Computed values

Calculations on HMe-amd adsorbed on Ni/Si-terminated NiSi(010) (axes b < a < c) (HMe-amd: N,N'-dimethylacetamidine) with rev-vdW-DF2 yield a shortest bond from adsorbate N to surface Si of 1.77 Å, a shortest bond from adsorbate C to surface Si of 2.02 Å, a shortest bond from adsorbate N to surface Ni of 2.08 Å, a longest C-N bond length within the adsorbate of 1.52 Å and a C-C bond length within the adsorbate of 1.53 Å. With rev-vdW-DF2, we obtain for SiH3N(CH3)2 adsorbed on Si-terminated PtSi(011) (axes b < a < c) precovered with 3.8 N(CH3)2 per nm² (cell cross-section 1.58 nm^2) a shortest bond from adsorbate N to surface Si of 2.02 Å, a longest C-N bond length within the adsorbate of 1.50 Å, a N-Si bond length within the adsorbate of 1.82 Å and a longest Si-H bond length within the adsorbate of 1.50 Å.